{"formula": "rhombohedral Zn2Pb3SeTe4", "sg": "R3m", "xc": "DFT (PBEsol)", "formation energy [eV/atom]": -0.3}
{"formula": "tetragonal AlAgSiO4", "sg": "I-4", "xc": "r2SCAN meta-GGA", "formation energy [eV/atom]": -2.5}